Computed values

| Formula | Symmetry | System | Method | Result |
|---|---|---|---|---|
| RaPo | Fm-3m | temperature: 600, carriers: electrons, doping: 19 | r²SCAN | best-to-worst-axis S²σ ratio at 600 K from AMSET, at the electron concentration that maximizes the best-axis S²σ 1.0; peak n-type ZT at 600 K with an assumed lattice thermal conductivity 0.43; electron DP constant 3.0 eV; high-frequency dielectric constant used as input to AMSET 5.9 |
| InGaTe5 | I-4 | temperature: 600, carriers: electrons, doping: 19 | r²SCAN | best-to-worst-axis S²σ ratio at 600 K from AMSET, at the electron concentration that maximizes the best-axis S²σ 1.7; peak n-type ZT at 600 K with an assumed lattice thermal conductivity 0.92; electron DP constant 1.0 eV; high-frequency dielectric constant used as input to AMSET 11.6; AMSET input static dielectric constant ε_0 21.7; effective POP energy 17 meV |
| HgZnSnTe4 | I-4 | temperature: 600, carriers: electrons, doping: 19 | r²SCAN | best-to-worst-axis S²σ ratio at 600 K from AMSET, at the electron concentration that maximizes the best-axis S²σ 6.5; peak n-type ZT at 600 K with an assumed lattice thermal conductivity 0.65; electron DP constant 1.3 eV; high-frequency dielectric constant used as input to AMSET 10.4 |